{"formula": "a rearranged form of fluorinated hexagonal La2O3(0001), with F, after replacing 2.5 O per nm² by 2 F each", "case": "1.20 nm² cell", "xc": "r²SCAN+rVV10", "remark": "a rebuilt layer, which a real surface needn't reach; from a provisional projection", "ICOHP_avg(F–La) for introduced F bound to 3 La (the highest of them more than 0.6 Å above that F) [eV]": -2.52, "average order of the F–La bonds as given by ICOBI for introduced fluorine (coordinated by 3 La, at least one exceeding its height by more than 0.6 Å)": 0.28}